| compound | symmetry | method | remark | result |
|---|---|---|---|---|
| LiSbAt<sub>4</sub> | C2/m, monoclinic | DFT-HSE06 | - | calculated least direct gap 1.54 eV; calculated band gap with spin-orbit coupling 0.64 eV; calculated least direct gap with spin-orbit coupling 0.67 eV |
| calcium aluminum sulfide CaAl<sub>4</sub>S<sub>7</sub> | Pmn2<sub>1</sub>, orthorhombic | DFT-HSE06 | - | calculated least direct gap 4.49 eV; calculated band gap with spin-orbit coupling 4.35 eV |
| WCl3 | P1 | DFT-HSE06 | In HSE06's run a moment on W fell from 1.29 to 0.24 μB. In many like cases that we examined, a state that kept its moment lay lower in HSE06, so this gap may be a higher state's, and far off | calculated least direct gap 0.93 eV |
| CrInSbF<sub>6</sub> | P1, triclinic | DFT-HSE06 | - | calculated least direct gap 3.59 eV; calculated band gap with spin-orbit coupling 3.34 eV |
| Cs<sub>2</sub>Ge<sub>4</sub>O<sub>7</sub> | P-3m1, trigonal | DFT-HSE06 | - | calculated least direct gap 4.61 eV; calculated band gap with spin-orbit coupling 4.46 eV |
| calcium protactinium fluoride Ca<sub>2</sub>PaF<sub>11</sub> | Ibam, orthorhombic | DFT-r2SCAN | - | calculated least direct gap 2.17 eV; calculated band gap with spin-orbit coupling 2.17 eV |
| In<sub>2</sub>Ca<sub>3</sub>Ge<sub>3</sub>O<sub>12</sub> garnet | - | DFT-HSE06 | - | calculated least direct gap 4.60 eV; calculated band gap with spin-orbit coupling 4.60 eV |
| thallium lanthanum terbium selenide Tl<sub>2</sub>LaTbSe<sub>4</sub> | P2/m, monoclinic | DFT-HSE06 | 4f levels left out | calculated least direct gap 1.97 eV; calculated band gap with spin-orbit coupling 1.74 eV; calculated least direct gap with spin-orbit coupling 1.96 eV |
| glaserite-type V<sub>2</sub>YbK<sub>3</sub>O<sub>8</sub> | - | DFT-HSE06 | - | calculated least direct gap 4.83 eV |
| Tl<sub>3</sub>Ge<sub>2</sub>Br<sub>7</sub> | I4/mmm, tetragonal | DFT-HSE06 | - | calculated least direct gap 1.30 eV; calculated band gap with spin-orbit coupling 1.21 eV; calculated least direct gap with spin-orbit coupling 1.21 eV |
| tin tantalum oxide SnTa<sub>2</sub>O<sub>6</sub> | C2/m, monoclinic | DFT-HSE06 | - | calculated least direct gap 3.77 eV; calculated band gap with spin-orbit coupling 3.22 eV; calculated least direct gap with spin-orbit coupling 3.71 eV |
| NiFeV4O12 | C2 | r²SCAN+U | - | calculated least direct gap 1.27 eV |
| Ra2GdAg5S6 | C2/m | DFT-r2SCAN | - | calculated least direct gap 1.75 eV; calculated band gap with spin-orbit coupling 1.74 eV |
| lithium iridium lead hydride LiIrPbH<sub>6</sub> | F-43m, cubic | DFT-HSE06 | - | calculated least direct gap 2.80 eV; calculated band gap with spin-orbit coupling 2.76 eV; calculated least direct gap with spin-orbit coupling 2.76 eV |
| NaYBr4 | P2/m | DFT-HSE06 | - | calculated least direct gap 4.40 eV; calculated band gap with spin-orbit coupling 4.27 eV; calculated least direct gap with spin-orbit coupling 4.27 eV |
| Mn3Am2Sb4S12 | C2/m | DFT-HSE06 | - | calculated least direct gap 0.54 eV |
| CaBeO2 | P3121 | DFT-r2SCAN | - | calculated least direct gap 6.05 eV |
| magnesium vanadium oxide MgV<sub>5</sub>O<sub>12</sub> | P1, triclinic | DFT-HSE06 | - | calculated least direct gap 1.77 eV |
| cobalt gallium titanium oxide CoGa<sub>2</sub>TiO<sub>6</sub> | R3, rhombohedral | r²SCAN+U | - | calculated least direct gap 2.96 eV |
| barium gallium fluoride BaGaF<sub>5</sub> | C2/c, monoclinic | DFT-HSE06 | - | calculated least direct gap 8.27 eV; calculated band gap with spin-orbit coupling 8.24 eV |
| samarium bismuth tungsten oxide SmBiW<sub>2</sub>O<sub>9</sub> | Pnma, orthorhombic | DFT-HSE06 | 4f levels left out | calculated least direct gap 4.52 eV; calculated band gap with spin-orbit coupling 4.24 eV; calculated least direct gap with spin-orbit coupling 4.31 eV |
| yttrium bismuth molybdenum oxide YBiMoO<sub>6</sub> | P-31c, trigonal | DFT-HSE06 | - | calculated least direct gap 2.43 eV; calculated band gap with spin-orbit coupling 1.68 eV; calculated least direct gap with spin-orbit coupling 2.15 eV |
| K3Al2(AsO4)3 | Pna21 | DFT-HSE06 | - | calculated least direct gap 5.37 eV; calculated band gap with spin-orbit coupling 5.37 eV |
| strontium tin selenide SrSn<sub>2</sub>Se<sub>4</sub> | I222, orthorhombic | DFT-HSE06 | - | calculated least direct gap 1.83 eV; calculated band gap with spin-orbit coupling 1.39 eV; calculated least direct gap with spin-orbit coupling 1.76 eV |
| MnNpBr5 | C2/c | r²SCAN+U | - | calculated least direct gap 2.63 eV; calculated band gap with spin-orbit coupling 2.47 eV |
| ordered Sn<sub>0.5</sub>Ge<sub>0.5</sub>O<sub>2</sub> | Cmmm, orthorhombic | GW (G₀W₀@r²SCAN) | - | calculated least direct gap 3.50 eV; quasiparticle weight at valence top 0.78; quasiparticle weight at conduction bottom 0.84; calculated band gap with spin-orbit coupling 3.51 eV; calculated least direct gap with spin-orbit coupling 3.51 eV |
| C<sub>11</sub>H<sub>14</sub>ClN<sub>3</sub>O | P2<sub>1</sub>, monoclinic | DFT-HSE06 | - | calculated least direct gap 4.14 eV; calculated band gap with spin-orbit coupling 4.14 eV |
| cesium potassium cadmium fluoride Cs<sub>2</sub>KCdF<sub>5</sub> | Immm, orthorhombic | DFT-HSE06 | - | calculated least direct gap 6.31 eV; calculated band gap with spin-orbit coupling 6.08 eV |
| TiP<sub>3</sub>O<sub>9</sub> (titanium metaphosphate) | Cc, monoclinic | DFT-HSE06 | - | calculated least direct gap 3.08 eV |
| C<sub>13</sub>H<sub>15</sub>NO<sub>5</sub> | P-1, triclinic | DFT-HSE06 | - | calculated least direct gap 3.50 eV; calculated band gap with spin-orbit coupling 3.41 eV |
| CaPdO3 | P6322 | DFT-HSE06 | - | calculated least direct gap 3.56 eV; calculated band gap with spin-orbit coupling 3.40 eV |
| cesium rubidium vanadium fluoride Cs<sub>2</sub>RbVF<sub>6</sub> | R-3m, rhombohedral | DFT-HSE06 | - | calculated least direct gap 3.73 eV |